formula; symmetry; case; functional; result
Ru3RhPt; P3m1; Ga substituting for Pt (next to 6 Pt, 3 Rh and 3 Ru), dopant: Ga, 25%; r2SCAN meta-GGA; "lattice constant a 2.726 angstrom; c 21.52 angstrom; average distance from the dopant site to its 12 nearest neighbors 2.649 angstrom; atomic volume change ΔΩ/Ω0 -0.515 %"
Pb3SnSe4; Pmn21; -; r2SCAN meta-GGA; "lattice constant a 12.30 angstrom; unit-cell edge length b 6.175 angstrom; c 6.186 angstrom"
YPd4Al3; R-3m; Ge substituting for Al (7-fold site), 1 in 12; r2SCAN meta-GGA; "lattice constant a 4.271 angstrom; c 25.47 angstrom; average distance from the dopant site to its 7 nearest neighbors 2.716 angstrom; atomic volume change ΔΩ/Ω0 0.499 %"
chalcopyrite copper aluminium diselenide; -; Te substituting for Cu, substitution level 1/8; r2SCAN meta-GGA; "lattice constant a 5.664 angstrom; c 11.15 angstrom; average distance from the dopant site to its 4 nearest neighbors 2.708 angstrom; atomic volume change ΔΩ/Ω0 3.537 %"